First-principles data

With HISS, we obtain for a pair made of P at the Si position and a C antisite on the Si site (P_{Si}–C_{Si}) in 4H-SiC (space group P63mc, hexagonal) (on the quasi-cubic site of Si and the quasi-cubic site of Si, net spin 0 μB at charge +1 and 1 μB at charge 0) (remark: one charge is never the lowest (negative U); this method missed its lab check) a transition level above valence band (+1/0) of 3.25 eV and a transition level below conduction band (+1/0) of 0.43 eV.
With r²SCAN+rVV10 with HSE06 band edges, we obtain for interstitial Ni in orthorhombic Sb2Se3 (space group Pnma) (remark: a lower state may be missing; less sure for a partly filled d or f shell; a charge may not be stable) a transition level above valence band (+2/+1) of 0.23 eV and a transition level below conduction band (+2/+1) of 1.18 eV.
With HSE06 on r²SCAN geometries, we obtain for low-density a-SiO2 with one extra Ga atom (mean over cells' lowest sites) (remark: not checked against measurements; the glass is a bond-switching model) a transition level above valence band (+2/+1) of 0.28 eV and a transition level above valence band (+1/0) of 5.64 eV.
With hybrid DFT (HSE06), we obtain for a pair made of substitutional Zn and substitutional Te (Zn_{Si}–Te_{Si}) in diamond cubic Si (space group Fd-3m, cubic) (in its lowest form at each charge) a transition level above valence band (+1/0) of 0.02 eV, a pressure coefficient of the transition level's height above the valence band (+1/0) of -6 meV/GPa and a pressure coefficient of the transition level's depth below the conduction band (+1/0) of -11 meV/GPa.
Calculations on Ba at the Zr position (Ba_{Zr}) in monoclinic ZrO2 (net spin 2 μB at charge +2 and 1 μB at charge +1) with HISS (remark: the same atoms are lower as another defect; the host itself traps this carrier about as well; this method missed its lab check) yield a transition level above valence band (+2/+1) of 1.05 eV and a transition level below conduction band (+2/+1) of 5.08 eV.
Calculations on Sr at the Hf position (Sr_{Hf}) in ordered Hf0.5Zr0.5O2 (space group P-1, triclinic) (an ordered alloy) with r²SCAN with HSE06 band edges + a polaron self-interaction correction (remark: a charge may not be stable; the host's gap may be too narrow; the carriers probably lie mostly on the host's atoms) yield a transition level above valence band (-1/-2) of 1.30 eV and a transition level below conduction band (-1/-2) of 4.08 eV.
With DD-RSH-CAM, we obtain for Sn on As's site in zinc-blende GaAs (space group F-43m) (remark: spin-orbit coupling matters here, and is left out; a charge may not be stable; this method missed its lab check) a transition level above valence band (+1/0) of 0.32 eV, a transition level below conduction band (+1/0) of 1.25 eV, a transition level above valence band (0/-1) of 0.40 eV and a transition level below conduction band (0/-1) of 1.18 eV. As measured, GaAs (F-43m) has a defect level below the conduction band of 0.00582 eV (for Sn, donor) and a defect level above the valence band of 167 meV (for Sn, acceptor, As site). As measured, GaAs (zincblende, F-43m) has a defect level below the conduction band of 0.006 eV (for Sn, donor) and a defect level above the valence band of 0.17 eV (for Sn, acceptor).
With DD-r²SCAN, we obtain for F at the Te position (F_{Te}) in zincblende CdTe (net spin 1 μB at charge 0 and 0 μB at charge -1) (remark: one charge is never the lowest (negative U); it has rearranged away from the named sites) a transition level above valence band (0/-1) of 1.04 eV and a transition level below conduction band (0/-1) of 0.76 eV.
With HISS, we obtain for S on O's site next to Sn on Si's site in α-quartz SiO2 (space group P3221) (net spin 0 μB at charge +2 and 1 μB at charge +1, in a metastable form at charge +1) (remark: it has rearranged away from the named sites; one charge is never the lowest (negative U); this method missed its lab check) a transition level above valence band (+2/+1) of 2.76 eV and a transition level below conduction band (+2/+1) of 6.21 eV.
Calculations on an out-of-plane pair of neighboring Cl_Se substitutions in unsupported monolayer 2H-WSe2 with dielectric-dependent range-separated hybrid r²SCAN (remark: such values missed their lab check) yield a transition level above valence band (+2/+1) of 0.58 eV, a transition level below conduction band (+2/+1) of 1.99 eV, a transition level relative to the vacuum level (+2/+1) of -5.18 eV, a transition level above valence band (+1/0) of 1.16 eV, a transition level below conduction band (+1/0) of 1.42 eV and a transition level relative to the vacuum level (+1/0) of -4.61 eV.
With DFT (r2SCAN), we obtain for a Zn vacancy (V_{Zn}) in sphalerite (ZnS) (net spin 0 μB at charge 0 and 1 μB at charge -1) (remark: the spin is unsure; one charge is never the lowest (negative U); less sure for a partly filled level; this method missed its lab check) a transition level above valence band (0/-1) of 0.15 eV and a transition level below conduction band (0/-1) of 2.56 eV.
Calculations on a P antisite on the Ga site (P_{Ga}) in zincblende GaP (net spin 0 μB at charge 0 and 1 μB at charge -1) with hybrid DFT (HSE06) yield a transition level above valence band (0/-1) of 1.99 eV and a transition level below conduction band (0/-1) of 0.26 eV.
With hybrid DFT (HSE06), we obtain for a vacancy of O next to interstitial H in monoclinic HfO2 (space group P21/c) (on the O site with 3 Hf neighbours at a mean 2.08 Å, net spin 1 μB at charge +2 and 0 μB at charge +1, in a metastable form at charge +2) (remark: one charge is never the lowest (negative U); the pair isn't bound at some charges; the host itself traps this carrier about as well) a transition level above valence band (+2/+1) of 0.07 eV and a transition level below conduction band (+2/+1) of 5.65 eV.
With DD-RSH-CAM, we obtain for interstitial C in beta-Ga2O3 (space group C2/m) (remark: a lower state may be missing; a charge may not be stable; the host's gap may be too wide; this method missed its lab check) a transition level above valence band (0/-1) of 4.80 eV, a transition level below conduction band (0/-1) of 0.93 eV, a transition level above valence band (-1/-2) of 4.94 eV and a transition level below conduction band (-1/-2) of 0.78 eV.
With DD-r²SCAN, we obtain for Co at the Al position (Co_{Al}) in wurtzite AlN (space group P63mc, hexagonal) (net spin 3 μB at charge -1 and 2 μB at charge -2) a transition level above valence band (-1/-2) of 6.20 eV and a transition level below conduction band (-1/-2) of 0.45 eV.
With HSE06 on r²SCAN geometries, we obtain for an Zn atom inserted into amorphous La2O3 (mean over cells' lowest sites) (remark: not checked against measurements; a learned potential made the glass; charge or spin leaves the guest in some cells) a transition level above valence band (+2/0) of 3.45 eV.
Calculations on freestanding monolayer 2H-WTe2 with OH at the Te site with r²SCAN+rVV10 + spin-orbit coupling (remark: the same atoms are lower as another defect; such values missed their lab check) yield a transition level above valence band (+1/0) of 0.22 eV, a transition level below conduction band (+1/0) of 0.64 eV, a transition level relative to the vacuum level (+1/0) of -4.37 eV, a transition level above valence band (0/-1) of 1.01 eV, a transition level below conduction band (0/-1) of -0.15 eV and a transition level relative to the vacuum level (0/-1) of -3.58 eV.
Calculations on Co at the Sc position (Co_{Sc}) in C-type Sc2O3 (on the 8a site with 6 O neighbours at a mean 2.12 Å) with r²SCAN with HSE06 band edges (remark: less sure for a partly filled d or f shell; the host's gap may be too narrow; this method missed its lab check) yield a transition level above valence band (-1/-2) of 4.92 eV and a transition level below conduction band (-1/-2) of 0.77 eV.
Calculations on Tc on Ti's site in tetragonal SrTiO3 (space group I4/mcm) (net spin 3 μB at charge 0 and 2 μB at charge -1) with DD-r²SCAN (remark: depends on the cell's size; may include a distortion of the host itself) yield a transition level above valence band (0/-1) of 3.56 eV and a transition level below conduction band (0/-1) of 0.19 eV.
Calculations on an Rh atom inserted into amorphous Si4O5N2 (mean over cells' lowest sites) with HSE06 on r²SCAN geometries (remark: not checked against measurements; a learned potential made the glass; an electronic state is unsure) yield a transition level above valence band (+2/+1) of 0.47 eV.
With DFT (r2SCAN), we obtain for a pair made of a Si antisite on the Hf site and Al at the Si position (Si_{Hf}–Al_{Si}) in HfSiO4 (space group I41/amd, tetragonal) (in its lowest form at each charge) (remark: the pair may not be bound; not checked against measurements) a transition level above valence band (-2/-3) of 5.24 eV, a pressure coefficient of the transition level's height above the valence band (-2/-3) of 53 meV/GPa and a pressure coefficient of the transition level's depth below the conduction band (-2/-3) of -28 meV/GPa.
Calculations on Nb adatom on a freestanding 2H-WS2 monolayer with dielectric-dependent range-separated hybrid r²SCAN (remark: such values missed their lab check) yield a transition level above valence band (+2/+1) of 0.29 eV, a transition level below conduction band (+2/+1) of 2.64 eV and a transition level relative to the vacuum level (+2/+1) of -6.14 eV.
Calculations on a single Ir interstitial in amorphous sp² BN (mean over cells' lowest sites) with DD-PBE0 on r²SCAN geometries (remark: not checked against measurements; the glass is a bond-switching model; the guest binds to a flaw of the glass in some cells; an electronic state is unsure; this method may prefer other sites) yield a transition level above valence band (+2/+1) of 1.12 eV.
With DD-r²SCAN, we obtain for Ge at the Zn position (Ge_{Zn}) in sphalerite ZnSe (in its lowest form at each charge) (remark: not checked against measurements) a transition level above valence band (+2/+1) of 1.23 eV, a pressure coefficient of the transition level's height above the valence band (+2/+1) of 1 meV/GPa and a pressure coefficient of the transition level's depth below the conduction band (+2/+1) of 69 meV/GPa.
Calculations on As at the O position (As_{O}) in sapphire (Al2O3) (net spin 1 μB at charge +2 and 0 μB at charge +1) with DFT (r2SCAN) (remark: one charge is never the lowest (negative U); this method missed its lab check) yield a transition level above valence band (+2/+1) of 2.29 eV and a transition level below conduction band (+2/+1) of 4.86 eV.
With r²SCAN with HSE06 band edges + a hydrogenic model with r²SCAN's band mass, we obtain for Li at the Ga position (Li_{Ga}) in ordered Ga0.875Al0.125As (space group F-43m, cubic) (an ordered alloy, on the 24g site with 4 As neighbours at a mean 2.46 Å) (remark: spin-orbit coupling matters here, and is left out) a transition level above valence band (0/-1) of 0.04 eV, a transition level below conduction band (0/-1) of 1.45 eV, a transition level above valence band (-1/-2) of 0.14 eV and a transition level below conduction band (-1/-2) of 1.34 eV.
Calculations on a pair made of a H interstitial defect and N at the O position (H_{i}–N_{O}) in wurtzite ZnO (net spin 1 μB at charge +1 and 0 μB at charge 0, in a metastable form at charge +1) with HISS (remark: this method missed its lab check) yield a transition level above valence band (+1/0) of 0.83 eV and a transition level below conduction band (+1/0) of 2.63 eV.
With hybrid DFT (HSE06), we obtain for a N interstitial defect (N_{i}) in ordered Mg0.75Cd0.25Te (space group P-43m, cubic) (an ordered alloy) (remark: a lower state may be missing; spin-orbit coupling matters here, and is left out; the host's gap may be too narrow; this method missed its lab check) a transition level above valence band (+1/0) of 0.64 eV, a transition level below conduction band (+1/0) of 2.11 eV, a transition level above valence band (0/-1) of 1.30 eV and a transition level below conduction band (0/-1) of 1.45 eV.
With HSE06 on r²SCAN geometries, we obtain for an extra Ag atom in amorphous SiO2 with one OH group per six Si (mean over cells' lowest sites) (remark: not checked against measurements; the glass is a bond-switching model; an electronic state is unsure; this method may prefer other sites; inside a band) a transition level above valence band (+2/+1) of -0.42 eV.
Calculations on a Ti interstitial defect (Ti_{i}) in ordered ZnSe0.25S0.75 (space group P-43m, cubic) (an ordered alloy) with r²SCAN with HSE06 band edges (remark: a lower state may be missing; less sure for a partly filled d or f shell; an unsure finite-size correction; a charge may not be stable; the host's gap may be too narrow) yield a transition level above valence band (+4/+3) of 0.30 eV, a transition level below conduction band (+4/+3) of 2.73 eV, a transition level above valence band (+3/+2) of 0.42 eV and a transition level below conduction band (+3/+2) of 2.61 eV.
Calculations on substitutional Pt (Pt_{C}) in diamond (C) (net spin 1 μB at charge +1 and 0 μB at charge 0) with hybrid DFT (HSE06) (remark: the spin is unsure) yield a transition level above valence band (+1/0) of 2.43 eV and a transition level below conduction band (+1/0) of 2.87 eV.
With r²SCAN+rVV10, we obtain for Si substitutional at the Se site of freestanding single-layer 1T-HfSe2 (remark: such values missed their lab check) a transition level above valence band (-1/-2) of 0.97 eV, a transition level below conduction band (-1/-2) of -0.02 eV and a transition level relative to the vacuum level (-1/-2) of -4.93 eV.